1. Os2CrMnO5F3 in Pmn21: r2SCAN meta-GGA maximum local magnetic moment 4.21 μB, volume magnetization μ_0M 0.00 T, absolute value of the spin polarization at E_F 0.0 %, lowest energy among non-FM spin configurations, referenced to FM -13 meV per magnetic atom
2. Ru5Cr3As4 in Pm: DFT (PBE) maximum local magnetic moment 2.84 μB, volume magnetization μ_0M 0.14 T, absolute value of the spin polarization at E_F 71 %, lowest energy among non-FM spin configurations, referenced to FM -113 meV per magnetic atom